When a surface Pt atom (bonded to 9 Pt, and to F of the adsorbate; 0.1 Å above the adsorbate-free surface's top heavy atom) beside adsorbed atomic F on bare Pt(111) (coverage 0.94 per nm²) is calculated with r2SCAN+rVV10, the shortest Pt-Pt bond distance is 2.80 Å, the longest Pt–Pt bond length is 2.81 Å and the bond length between surface Pt and adsorbate F is 1.95 Å.